| Compound | Space group | System | Functional | Remark | Result | experiment |
|---|---|---|---|---|---|---|
| tetragonal Li2CdTiO4 | I-4 | - | r²SCAN | - | average ε_∞ 3.527; orientationally averaged refractive index in the long-wavelength limit 1.878; birefringence (n_e − n_o) 0.070 | - |
| tetragonal Cu2CdTiS4 | I-42m | ε_[100] = -1%, uniaxial | r²SCAN | doubtful | average ε_∞ 9.600; orientationally averaged refractive index in the long-wavelength limit 3.098 | - |
| hexagonal LiO | P-6m2 | - | PBEsol | - | average ε_∞ 2.909; orientationally averaged refractive index in the long-wavelength limit 1.706; birefringence (n_e − n_o) 0.272 | - |
| monoclinic MgZnSeTe | Cc | - | PBEsol | - | average ε_∞ 6.603; orientationally averaged refractive index in the long-wavelength limit 2.570 | - |
| Al3As2Sb | P3m1 | - | PBEsol | doubtful | average ε_∞ 10.66; κ_l,avg (300 K) 32.52 W m⁻¹ K⁻¹; lattice contribution to the thermal conductivity normal to the c axis at 300 K 36.64 W m⁻¹ K⁻¹; κ_L,c(300 K) 24.29 W m⁻¹ K⁻¹; directionally averaged lattice thermal conductivity at 300 K without isotope scattering 32.87 W m⁻¹ K⁻¹; orientationally averaged refractive index in the long-wavelength limit 3.265 | - |
| BaPdO3 | P63mc | - | r²SCAN | - | average ε_∞ 5.292; orientationally averaged refractive index in the long-wavelength limit 2.300 | - |
| monoclinic CaS2 | C2/c | - | r²SCAN | - | average ε_∞ 5.787; orientationally averaged refractive index in the long-wavelength limit 2.406 | - |
| monoclinic Ga2S3 | Cc | biaxial ε_∥ = +1.2%, (001) plane | r2SCAN+D4 | - | average ε_∞ 5.386; orientationally averaged refractive index in the long-wavelength limit 2.321 | unstrained Ga2S3 (γ, F-43m): electronic permittivity 5.8 (298 K, infrared reflectivity) |
| orthorhombic BaSr5Si2O10 | Fmm2 | - | SG4 | - | average ε_∞ 3.583; orientationally averaged refractive index in the long-wavelength limit 1.893 | - |
| CsBe4P3 | P4/mmm | -1% uniaxial strain along [100] | GAM | doubtful | average ε_∞ 9.026; orientationally averaged refractive index in the long-wavelength limit 3.004 | - |
| orthorhombic CsRbAsBr5 | Imm2 | - | r²SCAN | - | average ε_∞ 3.218; orientationally averaged refractive index in the long-wavelength limit 1.794 | - |
| Ca2SF2 | P-3m1 | - | r²SCAN | - | average ε_∞ 3.173; orientationally averaged refractive index in the long-wavelength limit 1.781; birefringence (n_e − n_o) -0.081 | - |
| orthorhombic CdSiAsP | I212121 | - | PBEsol | doubtful | average ε_∞ 12.23; orientationally averaged refractive index in the long-wavelength limit 3.498 | - |
| orthorhombic YBiOS2 | Ima2 | - | PBEsol | - | average ε_∞ 10.13; orientationally averaged refractive index in the long-wavelength limit 3.183 | - |
| rhombohedral CdSnO3 | R-3c | - | PBEsol | doubtful | average ε_∞ 5.333; orientationally averaged refractive index in the long-wavelength limit 2.309 | - |
| tetragonal ZnMoO4 | I41/a | - | r²SCAN | - | average ε_∞ 4.896; orientationally averaged refractive index in the long-wavelength limit 2.213; birefringence (n_e − n_o) -0.186 | - |
| rhombohedral Na2TaBiO6 | R3 | - | LDA | - | average ε_∞ 5.695; orientationally averaged refractive index in the long-wavelength limit 2.386; birefringence (n_e − n_o) 0.038 | - |
| B4P2AsSb | Amm2 | - | PBEsol | doubtful | average ε_∞ 10.31; orientationally averaged refractive index in the long-wavelength limit 3.211 | - |
| monoclinic Sr4HfPbO8 | P2/m | - | PBEsol | - | average ε_∞ 4.346; orientationally averaged refractive index in the long-wavelength limit 2.085 | - |
| tetragonal SrMgO2 | P4/nmm | cell parameters taken from BaMgO2 | PBEsol | - | average ε_∞ 3.717; orientationally averaged refractive index in the long-wavelength limit 1.928; birefringence (n_e − n_o) 0.064 | - |
| TlHBr2 | I4/mcm | - | PBEsol | - | average ε_∞ 4.678; orientationally averaged refractive index in the long-wavelength limit 2.163 | - |
| orthorhombic In2Ga2AlP5 | Imm2 | - | r2SCAN+D4 | - | average ε_∞ 9.059; orientationally averaged refractive index in the long-wavelength limit 3.010 | - |
| trigonal RbGeSbBr6 | P312 | ε_[0001] = +1%, uniaxial | r2SCAN+D3(BJ)-ATM | - | average ε_∞ 3.780; orientationally averaged refractive index in the long-wavelength limit 1.944; birefringence (n_e − n_o) -0.303 | - |
| trigonal SrAg2S2 | P-3m1 | - | LDA | doubtful | average ε_∞ 8.058; orientationally averaged refractive index in the long-wavelength limit 2.839 | - |